SnZr4C2Se (P-6m2), -0.75% biaxial strain in the (0001) plane
functional: HSE06
calculated band gap Eg: 0.00 eV